TaSnSe2 [P-6m2] (-0.75% uniaxial strain along [1-100]) was studied in MACE-MPA-0 (machine-learned potential), where its lowest optical phonon at the zone centre (negative if imaginary) equals 26.21 cm⁻¹.

AlGeO<sub>3</sub> [No. 162] was studied in r²SCAN, where its lowest optical phonon at the zone centre (negative if imaginary) equals 202.2 cm⁻¹, its mean lattice thermal conductivity at 300 K equals 43.94 W/(m K), its lattice thermal conductivity across the c axis at 300 K equals 49.88 W/(m K), its lattice thermal conductivity along the c axis at 300 K equals 32.05 W/(m K) and its mean lattice thermal conductivity at 300 K with a single isotope of each element equals 45.61 W/(m K).

Within HSE06+D3(BJ), HfMoS<sub>3</sub>Te [No. 156] is found to have a lowest optical phonon at the zone centre (negative if imaginary) of 30.24 cm⁻¹.

Within PET-OMAD-S (machine-learned potential), scandium lithium antimonide (ScLi<sub>2</sub>Sb) [No. 123] is found to have a lowest optical phonon at the zone centre (negative if imaginary) of 100.0 cm⁻¹.

magnetite (Fe3O4) [Fd-3m] (-1.5% uniaxial strain along [001]) was studied in SevenNet-0 (machine-learned potential), where its lowest optical phonon at the zone centre (negative if imaginary) equals -427.1 cm⁻¹.

Te<sub>2</sub>P<sub>2</sub>Se [No. 166] was studied in PBEsol+D3, where its lowest optical phonon at the zone centre (negative if imaginary) equals 66.99 cm⁻¹.

cesium copper carbide (CsCuC<sub>2</sub>) [No. 123] (fixed RbCuC<sub>2</sub> cell) was studied in HISS+SOC, where its lowest optical phonon at the zone centre (negative if imaginary) equals 18.12 cm⁻¹.

Within Stillinger-Weber (force field), ordered CdS<sub>0.2</sub>Te<sub>0.8</sub> [No. 160] (uniaxial ε_[1-100] = +1.6%, ε<sub>⊥</sub> = 0) is found to have a lowest optical phonon at the zone centre (negative if imaginary) of 31.67 cm⁻¹.

BiSI [No. 156] was studied in rVV10, where its lowest optical phonon at the zone centre (negative if imaginary) equals 61.25 cm⁻¹.

intermetallic HfIrCu [No. 63] ((010) biaxial strain, ε = -0.8%) was studied in r²SCAN, where its lowest optical phonon at the zone centre (negative if imaginary) equals 86.95 cm⁻¹.

CsScCdCl6 [P312] was studied in HSE, where its lowest optical phonon at the zone centre (negative if imaginary) equals 43.80 cm⁻¹.

Ba2Sc2O5 [P4/mmm] was studied in r²SCAN, where its lowest optical phonon at the zone centre (negative if imaginary) equals 77.72 cm⁻¹, its mean electronic relative permittivity equals 4.143 and its long-wavelength refractive index (mean over directions) equals 2.035.